DFT results

amorphous In-Ga-Zn oxide (In:Ga:Zn = 4:1:1), O atom (of a hydroxyl; neighbours In at 2.16 Å (which has 6 O), In at 2.32 Å (6 O), In at 2.48 Å (6 O); H at 0.983 Å; 0.98 Å from the defect) at interstitial H (charge -1; as a hydroxyl; nearest metals In at 2.5 Å, In at 2.5 Å, Zn at 2.5 Å, In at 2.8 Å and In at 3.0 Å) by r2SCAN (remark: such values missed their lab check; a learned potential made the glass; metals trap two of the electrons, and in HSE06 such forms are almost never as stable as charge +1; includes a lasting rearrangement of the glass) -> quadrupole coupling C_Q of ¹⁷O -5.51 MHz, field-gradient asymmetry η 0.58
hydrolytic ring opening of the silicon nitride model cluster SiF2NH(SiH2NH)2 at the Si–N bond of SiF2-NH with H3PO4 assistance in aqueous solution, 3 further explicit waters, etchant at 1 mol/L, associative path by r2SCAN-D4/SMD//B3LYP-D4 (remark: this method missed its lab check; the vibrations don't confirm a saddle) -> Gibbs energy of the first transition state relative to the separated reactants (Si-O forms, 25 °C) 43.5 kJ/mol
SnO2 in non-crystalline form, one Kr atom, at one cell's bottleneck, in a ring of 5 Sn and 5 O atoms, centred 1.62 Å from the nearest atom of the undisturbed glass, closest contact Kr to O 2.47 Å by rev-vdW-DF2 on r2SCAN+rVV10 geometries (remark: not checked against measurements; a learned potential made the glass; bonds of the glass change) -> barrier to permeation (highest point of the easiest path through the glass, relative to the free gas) 5.11 eV, barrier to diffusion (highest point of the easiest path through the glass, relative to the lowest site) 4.62 eV
ferromagnetic Ni(111) with one Ni atom at a depth of 2.0 Å replaced by H, H sits at the side of the vacancy, whose formation is included by r2SCAN+rVV10 on rescaled rev-vdW-DF2 geometries (remark: the same calculation in rev-vdW-DF2 missed its lab check on pure metals) -> substitution energy (H taken from gaseous ½ H2, Ni returned to ferromagnetic solid Ni) 1.17 eV, segregation energy (from the like site 4.0 Å deep, negative if this site is favored) -0.32 eV
layered hexagonal AlN co-doped with 4.17 cat% Ga and 4.17 cat% La, held flat, stress-free, one quasi-random Al44Ga2La2N48 cell by r2SCAN+rVV10 -> effective coordination number of N 4.3, mean bond length of N 1.951 Å
THF⁺ + SbCl3 + 2 e⁻ channel of gas-phase electron-impact ionization of SbCl3(thf), thf: tetrahydrofuran by r2SCAN-D4//ωB97X-D3(BJ) (remark: not checked against measurements) -> thermochemical threshold energy at 0 K 9.35 eV
bare AlN(10-10), O atom (in C4H10AlO; bonded to C and Al, and to Al of the surface) of reacted AlMe2(OiPr) (split into C4H10AlO (on Al and N) and CH3 (on Al)), coverage 0.59 per nm² by PBEsol ΔSCF on r2SCAN+rVV10 geometries (remark: its lab check passed, but had no case like this; other products may be lower) -> core-level O 1s binding energy (from the vacuum level of the adsorbate-free surface, calibrated to one measured line) 537.32 eV
Al-doped wurtzite CdSe (P6₃mc) with 6.25% of the Cd sites replaced by Al (1.1×10²¹ cm⁻³), periodic array of neutral dopants, at the undoped r2SCAN+rVV10 lattice, no spin-orbit coupling by r2SCAN (remark: not checked against measurements) -> band velocity relative to the undoped band's (corrected for the array's band folding, at the Fermi surface) 1, spectral weight kept by the unfolded band (at the Fermi surface) 93 %, share of the band on Al (at the Fermi surface) 3.8 %, share of the band on the replaced atom before doping (at the Fermi surface) 2.9 %